r2SCAN+rVV10 run on Y-Pt-Bi compound Y3Pt5Bi5 (R3m, #160) finished: net magnetic moment μ = 0.00 μB/atom